Calculated properties

crystal; system; theory; electronic density of states near the Fermi level (within about 0.2 eV) [states/eV per atom]; spin polarization around the Fermi energy [%]; maximum atom-resolved spin moment [Bohr magnetons]
MnGa; (110) thin film, about 9 Å thick ({100} on the underlying cubic axes), with Pt for the outermost Ga; LDA; 0.721; -24.38; 3.416